Computed values

formula, system, method, closest bonding distance of adsorbate Ti to surface N [Å]
TiI4 on clean TiN(100), "coverage 0.86 per nm², intact", vdW-DF2, 2.00